r2SCAN molecular dynamics gives one impact of a neutral 25 eV Ar atom on fluorinated monoclinic HfO₂(-111) with 18.3 F per nm², after 4.6 exchanges per nm² of O for 2 F (impacting along the normal, with in-plane distances of 0.85 Å from F (2.1 Å below the surface top) and 1.61 Å from Hf (2.9 Å below the surface top), at 0 K) (remark: the total energy wasn't well conserved; one trajectory, not a mean) a kinetic energy of the retained atoms at the end of the 343 fs run of 7.08 eV, an increase in potential energy at the end of the 343 fs run of 9.34 eV and an E_diss (damping into the surrounding solid, end of the 343 fs run) of 7.16 eV. r2SCAN molecular dynamics gives one impact of a neutral 50 eV Ar atom on Mo(110)(2×1)-O at half-monolayer coverage, threefold-hollow sites (incident at 75° from the normal, on a line that passes 1.77 Å from O 1.1 Å above the top and 0.94 Å from O 1.1 Å above the top, slab at 0 K) (remark: one trajectory, not a mean) a kinetic energy of the retained atoms at the end of the 217 fs run of 1.90 eV, an increase in potential energy at the end of the 217 fs run of 3.02 eV and an E_diss (damping into the surrounding solid, end of the 217 fs run) of 1.44 eV. r2SCAN molecular dynamics gives one impact of a neutral 4 eV Xe atom on bare Pt(111) (incident at 45° from the normal, on a line that passes 1.61 Å from Pt at the top and 0.84 Å from Pt at the top, slab at 0 K) (remark: one trajectory, not a mean) a kinetic energy of the retained atoms at the end of the 478 fs run of 0.40 eV, an increase in potential energy at the end of the 478 fs run of 0.60 eV and an E_diss (damping into the surrounding solid, end of the 478 fs run) of 0.27 eV. r2SCAN molecular dynamics gives one impact of a neutral 15 eV Ar atom on Si₀.₅Ge₀.₅(100)-2×1 passivated with one chlorine atom per dimer atom (normal incidence, aimed 0.1 Å from the middle of the widest gap between the top atoms, path passing 1.85 Å from Ge 1.2 Å below the top and 0.23 Å from Ge 2.5 Å below the top, slab at 0 K) (remark: one trajectory, not a mean) a kinetic energy of the retained atoms at the end of the 404 fs run of 3.50 eV, an increase in potential energy at the end of the 404 fs run of 6.86 eV and an E_diss (damping into the surrounding solid, end of the 404 fs run) of 1.54 eV. r2SCAN molecular dynamics gives one impact of a neutral 5 eV H atom on Si(100)-(2×1), with one H on each dimer atom (incident along the normal, aimed at a point 0.1 Å from the highest Si atom, on a line that passes 0.58 Å from H 1.4 Å above the top and 0.10 Å from Si at the top, slab at 0 K) (remark: the total energy wasn't well conserved; one trajectory, not a mean) a kinetic energy of the retained atoms at the end of the 223 fs run of 1.41 eV, an increase in potential energy at the end of the 223 fs run of 1.82 eV and an E_diss (damping into the surrounding solid, end of the 223 fs run) of 0.07 eV. r2SCAN molecular dynamics gives one impact of a neutral 35 eV Ar atom on clean MgO(100) (impinging along the normal 0.1 Å from the top atom (O), path 0.09 Å from O at the top and 0.10 Å from Mg sunk 2.1 Å below the top, 0 K substrate) (remark: the total energy wasn't well conserved; one trajectory, not a mean) a kinetic energy of the retained atoms at the end of the 219 fs run of 9.09 eV, an increase in potential energy at the end of the 219 fs run of 12.21 eV and an E_diss (damping into the surrounding solid, end of the 219 fs run) of 9.32 eV. r2SCAN molecular dynamics gives one impact of a neutral 50 eV Ar atom on reconstructed a-Al₂O₃ surface with F (θi = 0°, aim point 0.1 Å off the centre of the largest gap between the top atoms, impact parameters 0.39 Å to Al (1.4 Å below the top) and 1.55 Å to O (0.9 Å below the top), T = 0 K) (remark: the slab is thin for this impact; one trajectory, not a mean; a learned potential made the glass) a kinetic energy of the retained atoms at the end of the 264 fs run of 10.29 eV, an increase in potential energy at the end of the 264 fs run of 18.06 eV and an E_diss (damping into the surrounding solid, end of the 264 fs run) of 19.67 eV. r2SCAN molecular dynamics predicts that one impact of a neutral 5 eV Cl atom on rearranged form of bare β-Si3N4(0001) (incident along the normal, on a line that passes 1.78 Å from N 0.8 Å below the top and 0.46 Å from Si 1.9 Å below the top, slab at 0 K) (remark: the total energy wasn't well conserved; one trajectory, not a mean) has a kinetic energy of the retained atoms at the end of the 257 fs run of 1.72 eV, an increase in potential energy at the end of the 257 fs run of -0.23 eV and an E_diss (damping into the surrounding solid, end of the 257 fs run) of 3.63 eV.